Calculations on HCOOH adsorbed on Mo(321) precovered with 3.6 N(CH3)2 per nm² (1.11 nm² cell) with optB88-vdW//rev-vdW-DF2 (remark: the same calculation in rev-vdW-DF2 missed its lab check on clean surfaces) yield an energy of adsorption (negative = exothermic) of -1.53 eV and an adsorption energy difference from the bare surface (positive if weaker) of 0.23 eV.

Calculations on AlHF on Al-terminated NiAl(100) with r2SCAN+rVV10//rev-vdW-DF2 (remark: the same calculation in rev-vdW-DF2 missed its lab check) yield a formation energy using bulk aluminum and the gas-phase HF molecule as references of -2.77 eV.

With r²SCAN, we obtain for a Ga atom (neighbours O at 1.80 and 1.85 Å; H at 1.68 Å; nearest metal Zn at 2.77 Å; 1.66 Å from the defect) with the most spin in its sphere at an O vacancy holding one H (charge 0; as H on metal; the missing O was bonded to 2 In and 1 Ga; nearest metals Ga at 1.7 Å, In at 2.0 Å, In at 2.4 Å, Ga at 3.3 Å and Zn at 3.4 Å) in a-InGaZnO4 (cooling rate 3 K/ps) (remark: a learned potential made the glass; it may ionize in a larger cell; this form is never the stable one in HSE06) a local s spin magnetization inside the PAW sphere of 0.102 electrons, a p spin population ρp inside the atom's PAW sphere of 0.104 electrons and an atomic d spin population ρd within the PAW radius of 0.009 electrons.

With ωB97M-V/SMD//B3LYP-D4, we obtain for the second transition state in the aqueous cleavage of the Ge-Ge bond of Ge(GeH3)3-GeH3 (a cluster model of germanium) by HF with H3O⁺ (3 further explicit waters, etchant at 1 mol/L, its parts already together, dissociative path; at this point: Ge-F forms and 2 H transfers) a Wiberg bond index of the Ge–Ge bond to the leaving group of 0.18, an IAO net charge q(Ge) of the central atom of 0.22 e and an IAO atomic charge on the departing Ge atom of 0.63 e.

Calculations on an O vacancy with added N (charge +5; 0.9 Å into the amorphous InGaZnO4 from the interface; nearest its centre are N at 0.0 Å, O at 1.2 Å and O at 1.3 Å) in a stack of bilayer of a-SiO2 on top of a-InGaZnO4 with PBEsol on HSE06 geometries (remark: atoms' shifts narrowly missed their lab check; one small model of the interface; includes a wider rearrangement of the stack; an unsure alignment; atoms move off their sites) yield a defect-induced initial-state O 1s CLS of a single atom at 1.2 Å from the centre of the defect of 2.59 eV, a defect-induced initial-state O 1s CLS of a single atom at 1.3 Å from the centre of the defect of 2.38 eV, a defect-induced initial-state In 3d CLS of a single atom at 2.5 Å from the centre of the defect of 0.96 eV, a defect-induced initial-state O 1s CLS of a single atom at 2.6 Å from the centre of the defect of 0.76 eV, a defect-induced initial-state Zn 2p CLS of a single atom at 2.8 Å from the centre of the defect of 0.69 eV and a defect-induced initial-state O 1s CLS of a single atom at 2.9 Å from the centre of the defect of 0.16 eV.

With r²SCAN, we obtain for a Zn atom (bonded to 4 O; 3.68 Å from the defect) at an O vacancy holding one H (charge -1; as H on metal; the missing O was bonded to 1 In and 3 Zn; nearest metals Zn at 1.9 Å, Zn at 2.0 Å, Zn at 2.1 Å, In at 2.6 Å and Zn at 3.1 Å) in amorphous In-Zn-O with In:Zn = 1:5 (remark: not checked against measurements; a learned potential made the glass; metals trap two of the electrons, and in HSE06 such forms are almost never as stable as charge +1; without the cell's charged background, about 0.2 eV higher per unit of positive charge; with the core hole its sign may differ) an initial-state zinc 1s core-electron binding energy minus its mean value in the film without defects of -0.23 eV and an initial-state Zn 1s core-level binding energy shift relative to the same atom in the defect-free structure of 0.08 eV.

Calculations on aqueous-phase Si–O bond cleavage by H2O in a Si(CH3)2F-OSiH3 cluster model of low-k organosilicate glass (3 further explicit waters, in pure water, associative path) with DLPNO-CCSD(T)/CBS//B3LYP-D4 plus ωB97M-V/SMD solvation (remark: this method missed its lab check; no saddle was found, so a constrained structure stands in for it; in ωB97M-V/SMD it lies below a neighboring minimum, so is no barrier from that side) yield a G(TS1) − G(separated reactants) for Si–O formation at 25 °C of 97.2 kJ mol⁻¹.

Calculations on the gas-phase abstraction Rh(EtCp)(CO)2 + O → Rh(cyclo[C(CH2CH2)CHCHCHCH])(CO)2 + OH with PBE0-D3(BJ)//ωB97X-D3(BJ) (remark: the same calculation in ωB97M-V missed its lab check on activation energies; the saddle lies below the separated products) yield a Δ‡H at 298 K (triplet PES, referenced to separated reactants) of -38.1 kJ mol⁻¹.